stannite-type HgCu2GeS4 was studied in HSE06 + spin-orbit coupling, where its relaxation-time-normalized electrical conductivity of the undoped crystal parallel to the a axis at 600 K equals 0.00010 ×10¹⁸ per Ω m s, its relaxation-time-normalized electrical conductivity of the undoped crystal parallel to the a axis at 900 K equals 0.0072 ×10¹⁸ per Ω m s, its intrinsic σ/τ along c at 600 K equals 0.00010 ×10¹⁸ per Ω m s and its intrinsic σ/τ along c at 900 K equals 0.0069 ×10¹⁸ per Ω m s.

Within HSE06 + spin-orbit coupling, PtS2 (space group R-3m) is found to have an intrinsic σ/τ at 900 K of 0.0023 ×10¹⁸ per Ω m s.